{"formula": "free-standing (101)-cut membrane of rutile-structured GeO₂ (P42/mnm) comprising 6 cationic layers", "case": "2×1 cell, with 2 × (O added as a peroxide) on each face per 46 Å² cell", "xc": "r2SCAN+rVV10", "remark": "not checked against measurements", "effective coordination number in cation layer 1 from the surface, averaged over both faces": 4.5, "effective coordination number in cation layer 2 from the surface, averaged over both faces": 6.0, "effective coordination number in cation layer 3 from the surface, averaged over both faces": 6.0}
{"formula": "isolated slab with 8 metal-atom layers built from bulk non-polar Pbcn HfO₂ in the (011) orientation", "case": "indexed on a 4.9 × 5.7 × 5.2 Å cell, with 2 H2O taken up on each face per 38 Å² cell", "xc": "r2SCAN+rVV10", "remark": "not checked against measurements; sensitive to the arrangement of H", "effective coordination number in cation layer 1, counted from the surface with the higher vacuum level": 5.2, "effective coordination number in cation layer 2, counted from the surface with the higher vacuum level": 5.8, "effective coordination number in cation layer 3, counted from the surface with the higher vacuum level": 5.9, "effective coordination number in cation layer 4, counted from the surface with the higher vacuum level": 5.9, "effective coordination number in cation layer 5, counted from the surface with the higher vacuum level": 5.9, "effective coordination number in cation layer 6, counted from the surface with the higher vacuum level": 5.9}